{"compound": "a single Cu adatom on Cu(110)", "method": "RPBE", "remark": "the same calculation in r2SCAN+rVV10 missed its lab check on barriers", "hopping diffusion barrier in the easiest direction [eV]": 0.270, "hopping diffusion barrier in the second easiest direction [eV]": 1.036, "barrier for exchange with a surface atom [eV]": 0.319}
{"compound": "Mo adatom on Mo(110), 3% biaxial tension", "method": "r²SCAN+rVV10", "remark": "not checked against measurements", "hopping diffusion barrier in the easiest direction [eV]": 0.604}
{"compound": "a single Mo adatom on Ru(0001) with Mo in a quarter of its top layer", "method": "r²SCAN+rVV10", "remark": "not checked against measurements; the added element's arrangement is assumed", "hopping diffusion barrier in the easiest direction [eV]": 0.999}
{"compound": "single Mo adatom on W(110) with 0.25 ML Pb substituted into the top layer", "method": "DFT (PBEsol)", "remark": "not checked against measurements; the adatom is metastable, as it's lower once it enters or rearranges the surface; the added element's arrangement is assumed", "hopping diffusion barrier in the easiest direction [eV]": 1.822, "barrier for exchange with a surface atom [eV]": 1.739}